Computed values

[r²SCAN] Sc8Ge3PTe4 [R-3m, rhombohedral]: interband ε2 (3 eV) = 12, interband ε2 (5 eV) = 8.4